DFT results

cubic Te (tellurium) [Pm3̄m, #221], (0 0 1) surface plane, 9.5 Å film by DFT-HSE06 => density of states N(E) averaged over approximately E_F ± 0.2 eV 0.541 states/eV per atom
tetragonal Y₄HfN₅ (1 1 0) [I4/m, #87], 5.3 Å film by DFT-PBEsol => density of states N(E) averaged over approximately E_F ± 0.2 eV 0.356 states/eV per atom
orthorhombic Ni₂Si (dinickel silicide) [Pmmn, #59], (0 1 0) surface plane, 9.4 Å film by MGGAC => density of states N(E) averaged over approximately E_F ± 0.2 eV 0.592 states/eV per atom
tetragonal RhCo₂Al₃ (1 1 0) [P4/mmm, #123], 8.2 Å film by DFT-PBEsol => density of states N(E) averaged over approximately E_F ± 0.2 eV 0.651 states/eV per atom, spin polarization near the Fermi level -4.97 %, maximum site-projected spin moment 0.083 μB